Calculated properties

* ordered Mg₀.₅Zn₀.₅Se in P4̄m2, No. 115, at a temperature of 300 K: r2SCAN+rVV10 κph 15 W/(m·K), kL (no isotope scattering) 16 W/(m·K), κ_lat (grain size 100 nm) 7.6 W/(m·K), thermal diffusivity α (lattice only) 9.6 mm²/s, isochoric heat capacity Cv 1.59 MJ/(m³ K), heat-capacity-weighted anharmonic linewidth-to-frequency ratio in percent 0.74
* manganese dihydrogen diphosphate in C2/c, No. 15: r2SCAN+U specific heat at constant volume at 298 K 0.733 J/(g K)